Calculated properties

DFT-r2SCAN run on amorphous Ga2O3, Ga atom (neighbours O at 1.78, 1.79 and 1.94 Å; nearest metal Ga at 2.70 Å; 1.83 Å from the defect) with the most spin in its sphere at an O vacancy holding one H (charge 0; as H on metal; the missing O was bonded to 3 Ga; nearest metals Ga at 1.1 Å, Ga at 1.8 Å, Ga at 3.0 Å, Ga at 3.5 Å and Ga at 3.7 Å) (remark: not checked against measurements; a learned potential made the glass; this method's Ga and In couplings were 30 to 70% too small in two measured radicals; the isotropic part lacks core polarization; this form is never the stable one in HSE06) finished: ⁶⁹Ga isotropic hyperfine coupling constant = 980 MHz, smallest-magnitude principal value of the ⁶⁹Ga hyperfine tensor = 917 MHz, ⁶⁹Ga HFC tensor principal value of intermediate magnitude = 927 MHz, principal value of A(⁶⁹Ga) with the largest magnitude = 1097 MHz
HSE06 on r2SCAN geometries run on low-density amorphous InGaZnO₄ (5.24 g/cm³), Ga atom (neighbours O at 1.84, 1.85 and 1.85 Å; nearest metal Ga at 2.77 Å; 1.82 Å from the defect) at an O vacancy (charge +1; the missing O was bonded to 2 Ga and 1 Zn; nearest metals Ga at 1.6 Å, Ga at 1.8 Å, Zn at 2.0 Å, Zn at 3.1 Å and Ga at 3.7 Å) (remark: not checked against measurements; a learned potential made the glass; this method's Ga and In couplings were 30 to 70% too small in two measured radicals; the isotropic part lacks core polarization; this form is never the stable one in HSE06) finished: ⁶⁹Ga isotropic hyperfine coupling constant = 603 MHz, smallest-magnitude principal value of the ⁶⁹Ga hyperfine tensor = 549 MHz, ⁶⁹Ga HFC tensor principal value of intermediate magnitude = 552 MHz, principal value of A(⁶⁹Ga) with the largest magnitude = 709 MHz